{"compound": "amorphous SiO2 with 4.1×10¹⁴ OH/cm²", "system": "bis(cyclopentadienyl)cobalt adsorbed on a full inhibitor layer of (dimethylamino)trimethylsilane (bound by SiMe3(NMe2) + H* → SiC3H9* + C2H7N; 2.8 per nm²), less one molecule per cell,, 1.45 nm² cell", "method": "r2SCAN+rVV10", "remark": "one patch of a glass that a learned potential made; the slab has a lower form", "minimum H(molecule)–O(surface) distance [Å]": 2.51, "Co height of the precursor above the pristine layer's top heavy atom [Å]": 1.0, "net Bader charge of the adsorbed molecule [e]": 0.01}
{"compound": "OH-terminated a-WO3 (4.1 OH/nm²) as a model for tungsten native oxide", "system": "bis(ethylcyclopentadienyl)ruthenium adsorbed on a full inhibitor layer of acetic acid (bound by AcOH + OH* → C2H3O2* + H2O; 3.4 per nm²), 1.46 nm² cell", "method": "r2SCAN+rVV10", "remark": "may be too low, as electrons probably enter the slab's coarsely sampled conduction band; one patch of a glass that a learned potential made", "minimum H(molecule)–O(surface) distance [Å]": 2.43, "Ru height of the precursor above the pristine layer's top heavy atom [Å]": 0.9, "net Bader charge of the adsorbed molecule [e]": 0.24}